Computed values

Q: What does a mean-field microkinetic model on RPBE//rev-vdW-DF2 (worse than guessing on published processes) give for thermal ALD of Cu on Cu(111) from Cu(dmap)2, then Zn(C2H5)2 (doses: 10 Pa for 2 s then 100 Pa for 10 s, with 5 s purges, dmap: 1-dimethylamino-2-propoxide) (remark: this model missed its lab check; the precursor already loosens a ligand as it lands; the model has no sink for the precursor's carbon, so any that stays limits growth; no growth of Cu; that may be false, as this functional puts deposition too far uphill)?
A: The net Cu growth per cycle at 100 °C is 0.00 atoms/nm², the net Cu growth per cycle at 200 °C is 0.00 atoms/nm², the net Cu growth per cycle at 300 °C is 0.00 atoms/nm² and the net Cu growth per cycle at 400 °C is 0.00 atoms/nm².